bare bixbyite Y2O3(111), etch step *OH + *OH → *O + H2O(g) (H2O forming from OH and a neighbouring OH; once the site has reacted with 2 HCl), 1.94 nm² cell by r2SCAN+rVV10 (remark: the saddle may be that of another motion) → change in the cell's outward dipole (at the transition state, from the surface before the step) -0.04 e Å
excess chlorine atom in a-TiSi, mean over cells, most stable site half filled in equilibrium with ideal Cl2 gas by r²SCAN (remark: not checked against measurements; a site's energy may be too low, if the glass itself settled; a most stable site has a host atom moved to another place, and a lower one may have been missed; a learned potential made the glass) → log10 of the gas pressure in bar (25 °C) -6.9, log10 of the gas pressure in bar (100 °C) -3.6, log10 of the gas pressure in bar (400 °C) 2.0
amorphous In-Ga-Zn oxide (In:Ga:Zn = 2:3:1), In atom (bonded to 6 O; 2.03 Å from the defect) at an O vacancy with one H 6.0 Å away (charge -1; as H on metal; the missing O was bonded to 1 In and 2 Ga; the metals nearest to the vacant site are In at 2.0 Å, Zn at 2.3 Å, Ga at 2.5 Å, Ga at 3.0 Å and In at 3.1 Å) by r²SCAN (remark: not checked against measurements; a learned potential made the glass; it may ionize in a larger cell; metals trap two of the electrons, and in HSE06 such forms are almost never as stable as charge +1; without the cell's charged background, about 0.2 eV higher per unit of positive charge; with the core hole its sign may differ) → initial-state In 1s binding-energy shift (relative to its element's mean in the defect-free film) 0.23 eV, initial-state In 1s binding-energy shift (relative to the same atom without the defect) 0.32 eV
4H-SiC in P63mc, Pd on Si's site, 4H polytype, hexagonal (h) Si site, charge +2, no free-carrier scattering, 1e20 defects/cm³ by r2SCAN + T-matrix and Boltzmann transport (remark: this method missed its lab check on dopants that give free carriers; the defect's scattering is probably a little low) → mean phonon-defect scattering rate (2 THz) 1.2 ns⁻¹, mean phonon-defect scattering rate (3 THz) 15 ns⁻¹, mean phonon-defect scattering rate (4 THz) 470 ns⁻¹, mean phonon-defect scattering rate (6 THz) 78 ns⁻¹, mean phonon-defect scattering rate (8 THz) 70 ns⁻¹, mean phonon-defect scattering rate (12 THz) 100 ns⁻¹
MoC in No. 187, yttrium diffusion via vacancies, on Mo's site, paired with a vacancy of Mo by RPBE on r2SCAN geometries (remark: not checked against measurements; activation energies built on it missed their lab check) → migration barrier (within the (001) plane) 3.47 eV, upper bound on the migration barrier (in all three dimensions) 3.52 eV, top of the highest hop in which the guest moves (above the lowest guest-vacancy pair) 1.20 eV
trimethylsilylated α-cristobalite SiO₂(101) (2.4 OSiMe3/nm², 2.4 OH/nm²), Cl atom (in Cl2OS; bonded to S; Cl-S 2.06 Å) of reacted SOCl2 (turned into CH3Cl2OS (with CH3 from the slab, on Si)), coverage 0.61 per nm² by PBEsol ΔSCF on r2SCAN+rVV10 geometries (remark: its lab check passed, but had no case like this; one of several forms of this termination; other products may be lower; less sure, as electrons probably drifted into a level that the hole pulls down) → core-level Cl 2p3/2 binding energy (from the vacuum level of the adsorbate-free surface, calibrated to one measured line) 204.81 eV
am-Ga₂O₃, O atom (bonded to 3 Ga; 3.19 Å from the defect) at an O vacancy holding one H (charge +1; as H on metal; the missing O was bonded to 3 Ga; nearest metals Ga at 1.8 Å, Ga at 2.2 Å, Ga at 2.3 Å, Ga at 3.1 Å and Ga at 3.6 Å) by r²SCAN (remark: such values missed their lab check; a learned potential made the glass) → quadrupole coupling C_Q of ¹⁷O 3.80 MHz, field-gradient asymmetry η 0.34
HfCp(NMe2)3 adsorbed on amorphous HfO2 with 6.7 F per nm², coverage 0.84 per nm², intact by r2SCAN+rVV10 (remark: one small patch, and a learned potential made the glass; the surface is metastable, as it has a lower form) → shortest bond from adsorbate N to surface Hf 2.44 Å, shortest bond from adsorbate Hf to surface F 2.24 Å, largest change in Hf-N bond length on adsorption 0.220 Å, largest change in Hf-C bond length on adsorption 0.063 Å, largest change in C-N bond length on adsorption 0.041 Å